Computed values

Zn<sub>2</sub>Co<sub>3</sub>IrS<sub>8</sub> (P-43m, No. 215) by r2SCAN meta-GGA => density 5.52 g cm⁻³, formation energy with respect to competing phases 23 meV atom⁻¹, cohesion energy 4.06 eV per atom
GdGaO<sub>2</sub> (Pmmn, No. 59) by r2SCAN meta-GGA => density 5.83 g cm⁻³, formation energy with respect to competing phases 182 meV atom⁻¹, cohesion energy 5.74 eV per atom, D(E<sub>F</sub>) 0.10 per eV per atom